Simulation summary

Crystal & Space group & System & Theory & Remark & Room-temperature resistivity [μΩ·cm] & expt. \\
\hline
hexagonal PtAg$_{5}$ & P-6m2, #187 & - & r²SCAN & - & 2.8 & - \\
cubic SrCaAuAg & F-43m, #216 & - & PBEsol & - & 14.7 & - \\
Y2Sc & Cmcm & on the lattice of La2Sc & PBEsol & - & 81.1 & - \\
Cu3Ag3Al2 & P-62m & on the lattice of Au3Ag3Al2 & r²SCAN & - & 15.8 & - \\
rhombohedral VMo$_{6}$ & R-3m, #166 & - & r²SCAN & - & 5.9 & - \\
trigonal CoAuIn$_{3}$ & P3m1, #156 & at 6 gigapascals & PBEsol & - & 9.3 & - \\
fcc Cu & - & - & PBEsol & - & 1.6 & resistivity = 1.7 μΩ cm (fcc, bulk) \\
trigonal ZrW$_{2}$Mo$_{2}$C$_{5}$ & P3m1, #156 & fixed TaW$_{2}$Mo$_{2}$C$_{5}$ cell & PBEsol & - & 21.8 & - \\
LaZr2Zn & P4/mmm & - & r²SCAN & - & 50.4 & - \\
MnP-type NiSi & - & (001) plane strained biaxially by +4.5%, remaining dimensions unchanged & r²SCAN & - & 11.7 & unstrained NiSi (Pnma): resistivity = 10.5 μΩ cm (298 K) \\
monoclinic Sc$_{2}$Zn$_{3}$Al & Cm, #8 & - & PBEsol & - & 35.8 & - \\
hexagonal ZrTaB$_{4}$ & P6/mmm, #191 & (2,2) superlattice & PBEsol & - & 9.1 & - \\
hexagonal ordered W$_{0.4}$Mo$_{0.6}$C & P-6m2, #187 & - & PBEsol & - & 9.0 & - \\
tetragonal Mg$_{6}$In$_{2}$C & P4/mmm, #123 & - & PBEsol & - & 13.0 & - \\
tetragonal TiRh$_{4}$ & I4/m, #87 & - & r²SCAN & - & 26.3 & - \\
MgZrRhIn & F-43m & - & PBEsol & - & 80.8 & - \\
rhombohedral V$_{2}$Cu$_{2}$C & R-3m, #166 & fixed V$_{2}$Pd$_{2}$C cell & PBEsol & - & 51.9 & - \\
orthorhombic TaSiC$_{2}$ & Pmn2$_{1}$, #31 & - & r²SCAN & - & 68.8 & - \\
orthorhombic Hf$_{2}$W$_{2}$N$_{3}$ & Imm2, #44 & - & r²SCAN & doubtful & 86.3 & - \\
Ti5MoAu2 & P-4m2 & - & PBEsol & - & 45.5 & - \\
tetragonal RuCoNiAl$_{3}$ & P4mm, #99 & +1% isotropic strain within the (001) plane & r²SCAN & - & 9.2 & - \\
Y3Si2 & P4/mbm & on the lattice of Sc3Si2 & PBEsol & - & 89.1 & - \\
tetragonal TaV$_{2}$Ga & P4/mmm, #123 & - & PBEsol & - & 27.2 & - \\
orthorhombic TiMoAuAl & Pmmm, #47 & - & PBEsol & - & 26.4 & - \\